Calculated properties

According to r2SCAN, ScTa2C3 (space group Immm) has a N(E$_{F}$) with SOC of 0.23 per eV per atom and a cohesive energy with SOC of 7.81 eV atom⁻¹. At the r2SCAN level, cubic CoSnSb (space group F$\bar{4}$3m, no. 216) shows a N(E$_{F}$) with SOC of 0.50 per eV per atom.